{"compound": "rhombohedral CaBi2TiO6", "space_group": "R3", "method": "MS1", "E_form [eV/atom]": -2.18}
{"compound": "trigonal Ga6N2P3As", "space_group": "P3m1", "method": "r2SCAN-L", "DOS within ~0.4 eV of EF [states/eV per atom]": 0.055}
{"compound": "trigonal Eu2O2Se", "space_group": "P-3m1", "system": "-3% uniaxial strain along [11-20]", "method": "PBEsol", "lowest zone-centre optic mode frequency (negative when imaginary) [cm⁻¹]": 96.88}
{"compound": "orthorhombic Sr2PtAuZn2Si4", "space_group": "C222", "method": "PET-OMat-S (machine-learned potential)", "isotropic aggregate VS [km s⁻¹]": 2.485, "elastic Debye temperature θD [K]": 307.9}
{"compound": "tetragonal BeCdO2", "space_group": "I-42d", "system": "at 3 GPa", "method": "PET-MAD-S 1.6 (machine-learned potential)", "directionally averaged lattice thermal conductivity κL at 300 K [W/mK]": 8.282, "lattice contribution to the thermal conductivity normal to the c axis at 300 K [W/mK]": 9.044, "κL,c(300 K) [W/mK]": 6.757, "orientation-averaged phonon thermal conductivity at 300 K for isotopically pure material [W/mK]": 8.448}
{"compound": "rhombohedral In5Al2P4As3", "space_group": "R3m", "system": "+1.6% biaxial strain in the (0001) plane", "method": "r2SCAN", "remark": "without LO-TO splitting", "top zone-centre optical mode [cm⁻¹]": 432}
{"compound": "tetragonal BaS2", "space_group": "I4/mcm", "system": "+0.5% biaxial strain in the (001) plane", "method": "DD-r2SCANH", "calculated direct gap Eg,dir [eV]": 3.243}
{"compound": "monoclinic Cd2Ge2PAs3", "space_group": "C2", "method": "HSE06", "me* [m_e]": 0.05}
{"compound": "monoclinic Ga3AlP3As", "space_group": "Cm", "method": "r2SCAN", "volume per atom [Å^3/atom]": 20.9}
{"compound": "BaTiNb2O8", "space_group": "P-3m1", "system": "+3% uniaxial strain along [11-20], other dimensions held", "method": "DD-r2SCANH", "calculated direct gap Eg,dir [eV]": 5.647}
{"compound": "full-Heusler Co2FeSi", "system": "-1.2% uniaxial strain along [001]", "method": "PBEsol", "volume per atom [Å^3/atom]": 10.7}
{"compound": "Pt2CoNiCu2Al4", "space_group": "Cm", "method": "HSE06", "volume per atom [Å^3/atom]": 14.4}